Calculated properties

| formula | space group | functional | average volume per atom [Å³/atom] |
|---|---|---|---|
| RuRhP | F-43m | SOGGA | 14 |